{"formula": "AuZn5", "sg": "Cmmm", "xc": "HSEsol", "theoretical VBM–CBM gap [eV]": 0.00}
{"formula": "Co6PdNi5", "sg": "Immm", "xc": "EAM (force field)", "frequency of the lowest Γ-point optical mode (negative values denote imaginary frequencies) [cm^-1]": 105.8}